DFT results

Mn7ZnN2 (P4/mmm), (001) surface / RPBE (remark: on the MnZn side of (001), nearest to Mn) / RPBE activation energy for H2 dissociation from the gas phase 0.047 eV
Fe5SiB2(001) surface (No. 140) / RPBE (remark: on (001), next to Fe) / RPBE activation energy for H2 dissociation from the gas phase 0.20 eV / transition-state energy E_TS for dissociative adsorption of H2 with the RPBE functional 0.20 eV / final-state energy E_FS for H2 dissociation (adjacent fragments, RPBE) -0.41 eV
barium titanium oxide Ba3Ti3O8 (No. 12), (001) slab / RPBE (remark: on (001), next to Ba, O and Ti) / RPBE activation energy for H2 dissociation from the gas phase 0.67 eV / transition-state energy E_TS for dissociative adsorption of H2 with the RPBE functional 0.67 eV / final-state energy E_FS for H2 dissociation (adjacent fragments, RPBE) 0.22 eV
La4Zn3Bi8 intermetallic (No. 121), (101) slab / RPBE (remark: on (101), next to La and Zn) / RPBE activation energy for H2 dissociation from the gas phase 0.801 eV / transition-state energy E_TS for dissociative adsorption of H2 with the RPBE functional 0.80 eV
L21 Co2FeSi(110) surface / RPBE (remark: on (110), nearest to Fe) / RPBE activation energy for H2 dissociation from the gas phase 0.08 eV
CaZn3Ga intermetallic (No. 107), (112) slab / RPBE (remark: on the Ga side of (112), next to Ca, Ga and Zn) / RPBE activation energy for H2 dissociation from the gas phase 0.81 eV / transition-state energy E_TS for dissociative adsorption of H2 with the RPBE functional 0.81 eV / final-state energy E_FS for H2 dissociation (adjacent fragments, RPBE) -0.02 eV
B2 NiAl(110) surface / RPBE (remark: on (110), next to Ni) / RPBE activation energy for H2 dissociation from the gas phase 0.52 eV / transition-state energy E_TS for dissociative adsorption of H2 with the RPBE functional 0.52 eV
Cu2Ge3O8(100) surface (No. 12) / RPBE (remark: on (100), nearest to Cu and O) / RPBE activation energy for H2 dissociation from the gas phase 0.76 eV / transition-state energy E_TS for dissociative adsorption of H2 with the RPBE functional 0.76 eV